Computed values

DFT (r2SCAN) gives Na2Pb(BO3)2 (R-3) a B-site V_zz of 2.75 ×10²¹ V/m², a B-site field-gradient asymmetry parameter of 0.00, a magnitude of e²qQ/h at the B site of 2.70 MHz, a highest NQR transition frequency for B of 1.35 MHz, an O-site V_zz of -8.23 ×10²¹ V/m² and an O-site field-gradient asymmetry parameter of 0.98.

r2SCAN+rVV10 gives CaIn4Bi2 (#14) a Ca-site V_zz of 1.72 ×10²¹ V/m², a Ca-site field-gradient asymmetry parameter of 0.95, a magnitude of e²qQ/h at the Ca site of 1.70 MHz, a highest NQR transition frequency for Ca of 0.328 MHz, a Bi-site V_zz of -51.0 ×10²¹ V/m² and a Bi-site field-gradient asymmetry parameter of 0.50.